Simulation summary

| formula | symmetry | system | method | result | measured |
|---|---|---|---|---|---|
| zinc-blende BePo | F-43m | - | r2SCAN+rVV10 | calculated E<sub>g</sub>^dir 2.24 eV; calculated SOC-corrected band gap 1.10 eV | - |
| barium antimonate (BaSb<sub>2</sub>O<sub>6</sub>) | P-31m | - | hybrid DFT (HSE06) | calculated E<sub>g</sub>^dir 5.01 eV; crystallographic density D<sub>x</sub> 5.58 g cm⁻³; ΔE vs. competing phases -181 meV atom⁻¹ | - |
| Mg<sub>2</sub>CdSeS<sub>2</sub> | Cmc2<sub>1</sub> | - | r2SCAN+rVV10 | ΔH<sub>f</sub> -1.32 eV atom⁻¹ | - |
| (310) In<sub>5</sub>Bi<sub>3</sub> surface | I4/mcm | - | DFT (LDA) | specific surface energy 0.46 J/m2 | - |
| sodium cerium molybdate (NaCeMo<sub>2</sub>O<sub>8</sub>) | I-4 | - | r2SCAN+U | shear modulus G 33 GPa; tensile modulus 86 GPa | - |
| CaMg<sub>30</sub>VO<sub>32</sub> | P4/mmm | - | r2SCAN+U | calculated bandgap 2.52 eV | - |
| chalcopyrite lithium indium diselenide | - | - | an independent-particle absorption spectrum (r2SCAN, shifted to HSE06's gap) | calculated absorption onset offset E<sub>onset</sub> − E<sub>g</sub> 0.06 eV; birefringence at a wavelength of 589 nm 0.001; index of refraction at 589 nm 2.50 | LiInSe2 (Pna21): refractive index 2.339 (single crystal, at 1000 nm, middle principal value, as-grown crystal, n_Y) |
| OsSbTe | P2<sub>1</sub>/c | - | DFT (r2SCAN) | shear modulus G 90 GPa; tensile modulus 220 GPa | - |
| Sr3PtZn3 | C2/m | - | DFT (r2SCAN) | incompressibility 36 GPa | - |
| C14 HfAl<sub>2</sub> | - | - | DFT (r2SCAN) | shear modulus G 101 GPa; tensile modulus 240 GPa | - |
| (131) Mn<sub>5</sub>Ga surface | Cmmm | - | DFT (r2SCAN) | specific surface energy 1.43 J/m2 | - |
| ZnAl2GeN4 | Pmn21 | temperature: 300 | DFT (r2SCAN) | κ<sub>L</sub> along the highest-κ direction at room temperature (r2SCAN, BTE) 76.96 W/mK; isotopically pure average lattice thermal conductivity at room temperature (r2SCAN, BTE) 77.89 W/mK; four-phonon (4ph) share of scattering among the phonons responsible for heat transport at room temperature from the Peierls–Boltzmann equation in r2SCAN 2.9 %; phonon mean free path at which the normalized cumulative κ<sub>L</sub> reaches 0.5 (BTE with r2SCAN, T = 300 K) 613.8 nm; lattice contribution to the thermal conductivity along a at room temperature (Boltzmann transport, r2SCAN functional) 76.96 W/mK; phonon thermal conductivity along b at room temperature from r²SCAN Boltzmann transport calculations 65.64 W/mK | - |